formula	case	method	remark	transition level above valence band of monolayer WS2 (0/-1) [eV]
O vacancy with added N near the interface of amorphous HfO<sub>2</sub> on monolayer WS<sub>2</sub>	distance from interface 1 into the amorphous HfO<sub>2</sub>: 1.1 Å	TASK	one site in one model; a metastable level in HSE06; the same calculation in HSE06 missed its lab check	1.35